First-principles data

Calculations on Sn2Ge2SSe3 (I4/mmm, #139) (at 2 GPa) with r2SCAN yield a volumetric strain of -3.108 %.

Calculations on Ni2Pd4Cu3Sn3 (P3m1, #156) (at 6 GPa) with r2SCAN yield a volumetric strain of -3.458 %.